DFT results

Crystal, Space group, Method, Bulk modulus B [GPa], lab value
ScCu2, I4/mmm, r2SCAN meta-GGA, 112, -
Cd3O2S, No. 9, r2SCAN meta-GGA, 88, -
Ti2Ba3O7, No. 42, r2SCAN meta-GGA, 101, -
ZrCuKF7, No. 63, r2SCAN meta-GGA, 58, -
RuFeMg2Ge2, No. 72, r2SCAN meta-GGA, 96, -
Pt5ZrSi, No. 123, r2SCAN meta-GGA, 236, -
cubic Laves phase Rh2Y, -, r2SCAN meta-GGA, 167, -
tetragonal LuLiF4, -, r2SCAN meta-GGA, 93, "bulk modulus = 85 GPa (scheelite, 298 K, Birch-Murnaghan fit, synchrotron powder XRD)"
Ba4MgC4N8F2, No. 14, r2SCAN meta-GGA, 68, -
OsPS, No. 14, r2SCAN meta-GGA, 206, -
Zn4Ag5Sr2, No. 69, r2SCAN meta-GGA, 61, -
Ti2MnIr2PdAl2, P-4m2, r2SCAN meta-GGA, 219, -
La2SbTe, No. 123, r2SCAN+rVV10, 60, -
ZnMg2Sc2, No. 139, r2SCAN meta-GGA, 56, -
C12H8Cl2CoN4S2, No. 2, r2SCAN+rVV10, 14, -
Cu3Sc2Si, No. 194, r2SCAN meta-GGA, 125, -
filled skutterudite SnCo4Sb12, -, r2SCAN meta-GGA, 91, -
TiHfMg, No. 129, r2SCAN meta-GGA, 66, -
CoC6N6H3, No. 162, r2SCAN meta-GGA, 54, -
SnRh2LaP, No. 129, r2SCAN meta-GGA, 142, -
Al3PdLa2, No. 194, r2SCAN meta-GGA, 78, -
In8RuY2, No. 123, r2SCAN meta-GGA, 72, -
Al6Fe5, No. 71, r2SCAN meta-GGA, 129, -
RhPdSrO6, No. 149, r2SCAN meta-GGA, 101, -